C₂GeIn₄ in R3m by r2SCAN+rVV10 (remark: doubtful: it includes the strain energy of another functional's geometry) -> formation energy from the elements 0.76 eV/atom
Al₂AsInSb₂ in Cm by PET-MAD-S 1.6 (machine-learned potential) -> formation energy from the elements -0.32 eV/atom
Sr2InTaO6 in I4/m by LAK (remark: doubtful: it includes the strain energy of another functional's geometry) -> formation energy from the elements -3.06 eV/atom
Ge₃Ru₆Si₃Ti in P3m1 by DFT-PBE -> formation energy from the elements -0.24 eV/atom
AgCl₂Rb in P4/mmm by WC (remark: doubtful: it includes the strain energy of another functional's geometry) -> formation energy from the elements -1.03 eV/atom
Si₅Sn₇ in Cm by AM05 -> formation energy from the elements 0.13 eV/atom
AuSbSn₈ in C222 by DFT-r2SCAN -> formation energy from the elements 0.13 eV/atom
HfO₆SnZn₂ in R3 by SevenNet-0 (machine-learned potential) -> formation energy from the elements -2.11 eV/atom
IrRhAg6 in P-6m2 by vdW-DF2 (remark: doubtful: it includes the strain energy of another functional's geometry) -> formation energy from the elements 0.37 eV/atom
Pt2In3Sn in R3m by DFT-PBE -> formation energy from the elements -0.48 eV/atom
B₆N₅Sb in R32 by DFT-r2SCAN (remark: doubtful: it includes the strain energy of another functional's geometry) -> formation energy from the elements -0.36 eV/atom
ordered Pd₂Ge₀.₅Si₀.₅ in P6̄m2 by DFT-r2SCAN -> formation energy from the elements -0.42 eV/atom
AlO₆Sc₂Y in R3 by MACE-MPA-0+D3(BJ) (machine-learned potential) -> formation energy from the elements -3.56 eV/atom
AlLa₂O₆Ru in Fm3̄m by AM05 (remark: doubtful: it includes the strain energy of another functional's geometry) -> formation energy from the elements -2.60 eV/atom
WRuO4 in Cmmm by DFT-r2SCAN (remark: doubtful: it includes the strain energy of another functional's geometry) -> formation energy from the elements -1.68 eV/atom
rocksalt zinc(II) sulfide by PBE+D3(BJ) -> formation energy from the elements -0.62 eV/atom [experiment: ZnS (phase not stated): formation enthalpy = -206 kJ/mol (298 K)]